Task: estimate the HSE06 on r²SCAN geometries result for an O atom (bonded to 1 In, 1 Ga and 2 Zn; 3.80 Å from the defect) at an O vacancy holding one H (charge +1; as H on metal; the missing O was bonded to 3 Ga; nearest metals Ga at 1.6 Å, Ga at 2.1 Å, Ga at 2.7 Å, Ga at 2.8 Å and In at 3.3 Å) in melt-quenched amorphous InGaZnO4 (quench rate 3 K/ps) (remark: such values missed their lab check; a learned potential made the glass; includes a lasting rearrangement of the glass; the sign means little, as η is near 1).
Answer: ¹⁷O quadrupole coupling C_Q (eQV_zz/h) -3.08 MHz

Q: What does r2SCAN give for a defect pair of fluorine replacing oxygen and nitrogen replacing oxygen in cubic Y2O3 (most stable geometry for each charge state) (remark: its two charges lie on unlike sites or axes; not checked against measurements)?
A: The ε(0/+) − E_v is 1.40 eV, the pressure coefficient of ε(+1/0) − E_V is -1 meV/GPa and the pressure coefficient of the (+1/0) transition level relative to the conduction band, as depth below the CBM is 28 meV/GPa.

Task: estimate the ωB97M-V//r²SCAN+rVV10 result for the reaction N-H* + SiMe2(NMe2)2 → N-SiMe2(NMe2)* + HNMe2 (first ligand exchange) on β-Si3N4(0001) substrate with reactive-site densities of 6.0 NH2/nm² and 6.0 NH/nm² (A = 1.50 nm² per surface cell) (remark: r2SCAN+rVV10 missed its lab check on barriers).
Answer: activation barrier relative to the adsorbed state 1.76 eV, apparent activation energy (TS relative to the separated reactants) 1.12 eV, reverse barrier from the adsorbed products 1.91 eV and energetic span δE, max(E_j − E_i) with state j after state i, desorption included 1.76 eV

Task: estimate the PBEsol with spin–orbit coupling + Landauer transport result for the bcc W(110)/W(110) interface with 12.3 × 10¹⁴ N atoms/cm² between the two sides (stacking from bottom to top, close-packed rows parallel) (remark: the same calculation in r2SCAN missed its lab check on sharp joins of pure metals; an idealized interface).
Answer: RA product 1.62 fΩ m², average probability of electron reflection 54.7 % and G/A (Landauer) 0.3381 ×10¹⁵ S/m²

Task: estimate the G0W0@r²SCAN + r²SCAN relaxation energies result for silver replacing germanium in ordered Ge0.25Si0.75 [P-4m2, no. 115] (ordered phase of the alloy) (remark: less sure for a partly filled d or f shell; not converged with the cell's size; not checked against measurements).
Answer: acceptor ionization energy (−/0) 0.67 eV

Task: estimate the ωB97M-V//ωB97X-D3(BJ) result for the gas-phase dissociative electron attachment e⁻ + Pd(allyl)2 → Pd(allyl)⁻ (rearranged) + allyl (remark: not checked against measurements).
Answer: thermodynamic threshold energy at 0 K 2.07 eV

Q: What does r²SCAN+rVV10 give for the etch step Cl(g) → Cl (on its neighbour Si), with the surface's Ge-Si (the named bond) parted (the first reaction of Cl• near the Ge-Si dimer bond of (*Si)2(*SiCl)GeCl; Ge in place of the reacting Si atom) on Si(100)-(2×1), with one Cl on each dimer atom (1.18 nm² cell) (remark: the path was followed in a higher electronic state; without the halogen atom's spin-orbit coupling)?
A: The ΔE_ZPE for the reaction, from isolated reactants to product is 0.03 eV.

Task: estimate the ωB97M-V without VV10//ωB97X-D3(BJ) result for gaseous SiI2 (name: diiodosilylene).
Answer: magnitude of the dipole moment 0.81 D

Q: What does DD-RSH-CAM give for Ge on C's site in 4H-SiC [P63mc] (on the 2b site with 4 Si neighbours at a mean 1.88 Å)?
A: The lowest stable net charge is 0.00 e.

Q: What does r²SCAN+rVV10 give for bare NiAl(110) following nitrogen adsorption, 8.7 × 10¹⁴ cm⁻² N added (surface area of 0.92 nm² per cell) (remark: a rebuilt layer, which a real surface needn't reach; from a provisional projection; r2SCAN+rVV10's magnetism here may be an artefact; this coverage is unstable against its neighbours, or a lower structure was missed)?
A: The mean N-Ni ICOHP (added N bonded to 2 Al and 2 Ni, with at least one of those over 0.6 Å above it) is -2.51 eV, the mean N-Ni bond order ICOBI (added N bonded to 2 Al and 2 Ni, with at least one of those over 0.6 Å above it) is 0.36, the mean N-Al ICOHP (added N bonded to 2 Al and 2 Ni, with at least one of those over 0.6 Å above it) is -6.61 eV and the mean N-Al bond order ICOBI (added N bonded to 2 Al and 2 Ni, with at least one of those over 0.6 Å above it) is 0.76.

Q: What does r2SCAN give for P at the Σ19 (116)[1-10] symmetric tilt grain boundary in bcc Mo (1.63 solute atoms per nm²) (remark: this method missed its lab check)?
A: The E_seg at the most stable site (reference: most stable site in bulk Mo, negative = bound) is -2.52 eV.

Q: What does PBEsol give for the band of the Si-O stretch of O bonded to In and Si (one mode per cell) at the reacting site after the step O-H* + InMe3 → O-InMe2* + CH4 on α-cristobalite SiO2(101) with 4.9 single silanols per nm² (1.6 nm² cell) (remark: the product may have lower forms)?
A: The average length of the bonds undergoing the stretching vibration is 1.607 angstrom.

Task: estimate the harmonic transition-state theory on optB88-vdW//rev-vdW-DF2 result for AlFI2* → AlI2* + F* on Al/Rh-terminated RhAl(110) (remark: the same calculation in rev-vdW-DF2 missed its lab check on barriers; a bond is so stretched that an adsorbate may be little more than its pieces; only an estimate, as no saddle converged).
Answer: base-10 logarithm of the forward reaction rate constant in s⁻¹ at 200 °C -0.1, base-10 logarithm of the forward reaction rate constant in s⁻¹ at 300 °C 2.1 and base-10 logarithm of the forward reaction rate constant in s⁻¹ at 400 °C 3.6

Q: What does r²SCAN+rVV10 give for the band of the Hf-F stretch of F bonded to Hf (6 modes per cell) on fluorinated monoclinic HfO2(-111), with 18.3 F per nm² (1.3 nm² cell) (remark: such values missed their lab check in r2SCAN+rVV10)?
A: The harmonic band position averaged over modes with intensities as weights is 659 cm^-1.

Task: estimate the transition-state theory with Eckart tunneling on ωB97M-V//ωB97X-D3(BJ) result for the gas-phase ligand exchange SiH2Cl2 + AlCl3 → SiHCl3 + AlHCl2 (remark: not checked against measurements).
Answer: log10 k at 100 °C (high-pressure limit, k in cm³ molecule⁻¹ s⁻¹) -24.3, log10 k at 200 °C (high-pressure limit, k in cm³ molecule⁻¹ s⁻¹) -22.3, log10 k at 300 °C (high-pressure limit, k in cm³ molecule⁻¹ s⁻¹) -21.0 and log10 k at 400 °C (high-pressure limit, k in cm³ molecule⁻¹ s⁻¹) -20.1

Q: What does r²SCAN with HSE06 band edges give for gold replacing titanium in anatase TiO2 [I41/amd, no. 141] (using elemental reference phases for the atomic chemical potentials) (remark: not checked against measurements)?
A: The defect formation energy E^f for a mid-gap Fermi level is 11.68 eV and the equilibrium charge state for a mid-gap Fermi level is 1 e.